Calculated properties

r2SCAN meta-GGA run on Y3Pd2Al7 [R-3m] finished: formation energy = -0.7 eV atom⁻¹
r2SCAN meta-GGA run on Sc2NiCu6 [C2/m] finished: shortest Sc–Ni distance = 2.54 angstrom, smallest copper–copper separation d_min = 2.55 angstrom
r2SCAN+rVV10 shifted to the HSE06 gap run on Rb2CuBr3 [Pnma] finished: direct optical absorption onset E_onset at 1 μm⁻¹ = 3.74 eV, computed absorption onset relative to the band gap = 0.08 eV, direct optical absorption onset E_onset at 10 μm⁻¹ = 4.62 eV, direct absorption coefficient at 589 nm = 0.00 per μm, limiting efficiency of a 0.5-micrometre-thick solar cell based on the direct absorption spectrum = 0.4 %
r2SCAN meta-GGA run on BaCuB2O5 [C2] finished: modulus of rigidity (G) = 26.2 GPa, Young's modulus = 68.8 GPa, Poisson's ratio (μ) = 0.32, D_calc = 4.24 g cm⁻³, modulus of hydrostatic compression = 55.7 GPa, universal anisotropy index (5G_V/GR + KV/KR − 6) = 2.3